1. CuPt-ordered Ga₂PAs: PET-MAD-S 1.6 (machine-learned potential) energy difference ΔE with respect to the P3m1 arrangement having 33% dissimilar-atom pairs 0.854 meV per atom
2. GaAlN₂ (P3m1, #156), P3m1 ordering, 17% unlike pairs: SevenNet-0 (machine-learned potential) energy difference ΔE with respect to the P3m1 arrangement having 33% dissimilar-atom pairs 3.197 meV per atom
3. MgZnO₂ (P3m1, #156), P3m1 ordering, 50% unlike pairs: DFT-PBEsol (remark: doubtful: it includes the strain energy of another functional's geometry) energy difference ΔE with respect to the P3m1 arrangement having 33% dissimilar-atom pairs -3.217 meV per atom
4. Ga2AlN3 (P63mc): PBE+D3(BJ) (remark: doubtful: it includes the strain energy of another functional's geometry) energy difference ΔE with respect to the P3m1 arrangement having 33% dissimilar-atom pairs 0.049 meV per atom